crystal & space group & theory & E_f [eV per atom] \\
\hline
Al2CS & P-4m2 & SCAN & -0.71 \\
ZrTiNi6 & Cmmm & r²SCAN+rVV10 & -0.37 \\
NdOs2Al2B & P4/mmm & DFT (r2SCAN) & -0.56 \\
Li3Nb2VCo3Al3 & Imm2 & DFT (r2SCAN) & -0.28 \\
Ag4In3SnSb4 & Pm & DFT (r2SCAN) & 0.10 \\
HgSnF6 & R-3 & DFT (PBEsol) & -2.08 \\
Ba2AgPO6 & I4/m & N12 & -1.80 \\
antiperovskite La3InO & Pm-3m & DFT (PBEsol) & -1.49 \\
As2O2Se & I4/mmm & MS0 & -0.50 \\
Rb3Sc2AlSb3H3 & R3 & hybrid DFT (HSE06) & -0.51 \\
La2PtCu & Amm2 & r²SCAN+rVV10 & -0.69 \\
LaAuInGa2 & Imm2 & PET-OMAD-S (machine-learned potential) & -0.60 \\
InGa4PSb4 & I-4 & BEEF-vdW & -0.17 \\
MgHgZnSe3 & Cm & DFT (PBEsol) & -0.68 \\
Zr3PtS4Se2Te2 & P1 & rVV10 & -1.10 \\
TaW2B6 & R-3m & DFT (r2SCAN) & -0.28 \\